Computed values

HfWO4 [P21]
functional: LDA
formation energy from the elements: -3.03 eV per atom

SrGa2 [P6/mmm]
functional: r²SCAN
formation energy from the elements: -0.61 eV per atom

hexagonal C$_3$NbW$_2$ [P$\bar{6}$m2, hexagonal], P3m1 ordering, 33% unlike pairs
functional: r²SCAN
formation energy from the elements: -0.13 eV per atom

orthorhombic FeMn$_2$Ni$_3$ [Pmmm, orthorhombic]
functional: PBEsol
formation energy from the elements: 0.05 eV per atom

tetragonal NbO$_6$SnSr$_2$ [P4/mmm, tetragonal]
functional: SevenNet-l3i5 (machine-learned potential)
formation energy from the elements: -2.46 eV per atom

orthorhombic B$_3$COs$_2$ [Pmn2$_1$, orthorhombic]
functional: PW91
remark: doubtful: it includes the strain energy of another functional's geometry
formation energy from the elements: 0.19 eV per atom

tetragonal C$_2$TaZr [P4/mmm, tetragonal]
functional: PBE
formation energy from the elements: -0.81 eV per atom

LaNbSe$_6$, 2D slab
functional: PBEsol
formation energy from the elements: -0.85 eV per atom

trigonal BaO$_3$Sr$_2$ [P$\bar{3}$m1, trigonal]
functional: PBEsol
formation energy from the elements: -2.75 eV per atom

orthorhombic BGaIn$_2$N$_4$ [Pmm2, orthorhombic]
functional: rev-vdW-DF2
formation energy from the elements: 0.24 eV per atom

YMoPt2 [Amm2]
functional: SevenNet-0 (machine-learned potential)
remark: doubtful: it relaxed to a cell whose proportions differ from the given one's by over 8%
formation energy from the elements: -0.61 eV per atom

rhombohedral Al$_5$GaN$_6$ [R3, rhombohedral]
functional: SevenNet-l3i5+D3(BJ) (machine-learned potential)
formation energy from the elements: -1.39 eV per atom

orthorhombic CGeSnTa [Pmm2, orthorhombic]
functional: optB88-vdW
remark: doubtful: it includes the strain energy of another functional's geometry
formation energy from the elements: 0.56 eV per atom

monoclinic Ag$_2$CuIS$_3$Te [Cm, monoclinic]
functional: WC
remark: doubtful: it includes the strain energy of another functional's geometry
formation energy from the elements: -0.09 eV per atom

monoclinic CoGe$_4$NiPd$_2$ [Pm, monoclinic]
functional: PBE
formation energy from the elements: -0.36 eV per atom

cubic I$_6$K$_2$LiSb [Fm$\bar{3}$m, cubic]
functional: PBEsol
formation energy from the elements: -1.09 eV per atom